First-principles data

clean W(110), Cl atom (in Cl3Ti; bonded to Ti, and to W of the surface; one of 2 alike) of the adsorbed product of the step TiCl4 → TiCl3* + Cl*, adsorption density 0.88 nm⁻²; RPBE ΔSCF on r2SCAN+rVV10 geometries (remark: its lab check passed, but had no case like this; the product may have lower forms); Cl 2p3/2 binding energy (referenced to the Fermi level, calibrated to one measured line) 198.99 eV
non-crystalline In–Ga–Zn oxide with [In]:[Ga]:[Zn] = 2:1:3, In atom (bonded to 6 O; 3.21 Å from the defect) at an O vacancy holding two H (charge +2; as one H on metal and a hydroxyl; the missing O was bonded to 2 In and 2 Zn; nearest metals In at 2.1 Å, In at 2.2 Å, Zn at 2.6 Å, Zn at 3.1 Å and Zn at 3.2 Å); r²SCAN (remark: not checked against measurements; a learned potential made the glass; without the cell's charged background, about 0.2 eV higher per unit of positive charge; with the core hole its sign may differ); In 1s BE shift (initial state only) vs. mean In BE of the defect-free film 0.31 eV; In 1s binding energy shift in the initial-state approximation, relative to the same atom without the defect 0.23 eV
gas-phase reaction SiCl$_{3}$OCH$_{3}$ + CH$_{3}$OH → SiCl$_{2}$(OCH$_{3}$)$_{2}$ + HCl; transition-state theory with Eckart tunneling on ωB97M-V//ωB97X-D3(BJ) (remark: this method missed its lab check on rates); log₁₀ of the rate coefficient in cm³ molecule⁻¹ s⁻¹ at 100 °C in the high-pressure limit -23.5; log₁₀ of the rate coefficient in cm³ molecule⁻¹ s⁻¹ at 200 °C in the high-pressure limit -21.8; log₁₀ of the rate coefficient in cm³ molecule⁻¹ s⁻¹ at 300 °C in the high-pressure limit -20.6; log₁₀ of the rate coefficient in cm³ molecule⁻¹ s⁻¹ at 400 °C in the high-pressure limit -19.7
alpha-aluminium fluoride, point defect Br$_{\mathrm{F}}$; G0W0@r2SCAN + r2SCAN relaxation energies (remark: the host's gap may be too narrow; not converged with the cell's size; not checked against measurements); E(+1/0) - E$_{VBM}$ 5.04 eV
organosilicate glass (SiCOH) with one methyl group to three Si (modelled as Si30C10O55H30), reaction Si-O + CH3OH → Si-OCH3 + H-O of one molecule with one Si-O bond, at one 1.62 Å bond picked for a low transition state, with the attacked Si bonded to 4 O, and the leaving O to 2 Si at an angle of 122° to the bond; PBE0-D3(BJ) on r2SCAN+rVV10 geometries (remark: the glass is a bond-switching model); theoretical band gap E$_{g}$ at Γ of the pristine host (no molecule present) 8.08 eV; theoretical HOMO–LUMO gap of the reactant-complex cell at Γ 7.02 eV; theoretical HOMO–LUMO gap of the product cell at Γ 8.08 eV
second transition state in the aqueous cleavage of the Si-Si bond of SiF$_{3}$-Si(OH)$_{3}$ (a cluster model of silicon) by water, 3 further explicit waters, in pure water, associative path; at this point: Si-Si breaks and H transfer; B3LYP-D4/C-PCM; Si–Si distance to the leaving group 3.272 Å; abs(ν$_{imag}$) 127 1/cm
H interstitial in amorphous In-Ta-O (In:Ta = 5:1), average over sites; HSE (remark: a learned potential made the glass; probably too shallow; leaves out levels buried in the valence band, so may be too shallow); E$_{KS}$(H, occupied) − E$_{C}$ at charge state -1 -2.28 eV
SiH$_{2}$Cl$_{2}$ adsorbed on Si-terminated PtSi(011) (axes b < a < c) carrying 5.1 preadsorbed F per nm², slab area 1.58 × 10⁻¹⁴ cm² per cell; rev-vdW-DF2; q$_{ads}$ (Bader) 0.03 e; ΔWF on adsorption -0.08 eV; upper end of the adsorbate's harmonic vibrational spectrum 2222 1/cm
baddeleyite-type hafnia, point defect Se$_{\mathrm{O}}$, charge -1, spin 1/2, on the O site with 3 Hf at a mean 2.08 Å, about C1 symmetry, nucleus: Hf with 7 O at 2.05 to 2.27 Å, 5.53 Å from the atom with the most spin; r2SCAN on HSE06 geometries; Voronoi spin population of the atom 0.007 electrons
amorphous In-Zn-O with In:Zn = 1:1, O atom (neighbours Zn at 1.95 Å (which has 4 O), In at 2.07 Å (5 O), In at 2.14 Å (6 O), In at 2.25 Å (5 O); 2.55 Å from the defect) at an O vacancy (charge 0; the missing O was bonded to 3 In and 1 Zn; nearest metals Zn at 1.6 Å, In at 2.0 Å, In at 2.0 Å, In at 2.9 Å and In at 3.1 Å); HSE06 on r2SCAN geometries (remark: such values missed their lab check; a learned potential made the glass; the sign means little, as η is near 1); ¹⁷O QCC (C_Q) -1.78 MHz; asymmetry parameter of the nuclear quadrupole interaction 0.93
short-circuited W(110)/Pca2_1-Hf$_{0.5}$Zr$_{0.5}$O$_{2}$(001)/W(110) heterostructure, 8 cation monolayers, chemically ordered alloy, epitaxially strained bcc W, ideal abrupt monodomain, nonpolar reference cubic fluorite, Pt substituted for the electrode metal in the plane next to the film at the top interface; LDA on r2SCAN+rVV10 geometries (remark: not checked against measurements; an electrode reconstructed; such voltages were far off in lab checks, mostly with the wrong sign); built-in potential at zero displacement field (top minus bottom electron barrier) 0.67 V
A-type lanthana, Zr$_{\mathrm{La}}$–Y$_{\mathrm{La}}$, charge 0, spin 1/2, about Cs symmetry, nucleus: O with 1 Zr at 2.12 Å, 1 Y at 2.25 Å and 2 La at 2.43 Å, 2.12 Å from the atom with the most spin; HSE (remark: this charge is never the stable one); p-orbital spin population in the atom's PAW sphere 0.018 electrons
β-silicon nitride, C$_{\mathrm{Si}}$–C$_{\mathrm{Si}}$, most stable configuration of each charge state; r²SCAN (remark: the supercell may bias an open shell's anisotropy; not checked against measurements); minimum principal component of the elastic dipole tensor, charge state +1, Fermi level at the valence band maximum (positive for expansion) -39.1 eV; median eigenvalue of P$_{ij}$ for q = +1 and E$_{F}$ = E$_{v}$ (positive = lattice expansion) -26.0 eV; largest eigenvalue of the defect force-dipole tensor at charge +1, with the Fermi level at the valence band edge (positive when the defect expands the lattice) -8.3 eV
otherwise clean Si(111)-2×2 with adatoms, loss peak (mostly the Si-H stretch of SiH bonded to four Si) in the infrared difference spectrum (after less before, reacting groups only, field normal to the surface, 20 cm-1 line width) of the step H* + H* → H2(g) (at an adatom and the nearest rest atom (Si-H and Ge-H)), computational cell 1.5 nm² in area; r2SCAN+rVV10 (remark: not checked against measurements; the product may have lower forms); IR intensity loss per cell (equivalent single line of the same peak height) 63 km/mol
hydroxylated α-Al2O3(0001), with 15.3 bridging OH per nm², band of the Si-O stretch of O bonded to two Al and Si (mixed with the bend of OH bonded to two Al; skeletal bend at Si bonded to three C and O; one mode per cell) at the reacting site before the step O-SiMe3* + TiCl4 → O-TiCl3* + SiMe3Cl (earlier: SiMe3(NMe2) binds at O-H and loses NMe2 as HNMe2), 1.4 nm² cell; rev-vdW-DF2 (remark: such values missed their lab check in r2SCAN+rVV10); wave number (harmonic) 905 1/cm
an intermediate of the gas-phase ligand exchange HfF4 + SnCl4 → HfClF3 + SnCl3F, singlet, with both the old and the new bonds; ωB97X-D3(BJ); molar entropy at 298 K and 1 bar referenced to the isolated reactants -136.3 J/(mol K); Hirshfeld charge of the first reactant fragment -0.10 e